W4B3C3 (space group C2/m), superlattice with 2/2 periodicity / HSE06 hybrid DFT / volume 9.8 Å³ per atom
SrLiCuO2 (space group P-4m2), superlattice with 2/2 periodicity / DFT (PBEsol) / mean electron effective mass 0.39 electron masses
ordered AlP0.5Sb0.5 (space group R-3m) / HSE06 hybrid DFT / computed band gap 0.00 eV
Mg2La3Ga (space group Cmmm) / r2SCAN meta-GGA / computed band gap 0.00 eV
Eu2HFCl2 (space group P-4m2), superlattice with 1/1 periodicity / r2SCAN meta-GGA / net magnetic moment 2.33 μB per atom
La2Co2Si3Ge3 (space group Pmm2), superlattice with 1/1 periodicity / TASK / density of states within about 0.4 eV of the Fermi level 0.325 states/eV per atom
PrSCl (space group P4/nmm) / MGGAC / largest spin moment on one atom 1.878 μB
Co5Cu (space group P-6m2) / SevenNet-l3i5 (machine-learned potential) / volume 11.0 Å³ per atom
ZnPbBi2 (space group P4/mmm) / PBEsol+D3(BJ) / computed band gap 0.00 eV
InVO4-V / PBEsol+DMFT / computed band gap 2.39 eV
CoSe, free-standing 2D crystal / r2SCAN+rVV10 / lattice constant a 3.688 Å / mean distance to the nearest neighbour 2.263 Å / height between the outermost atoms 3.047 Å
ZrSnS2TeSe (space group Pc), 2 + 2 superlattice / DFT (PBEsol) / formation energy -0.80 eV per atom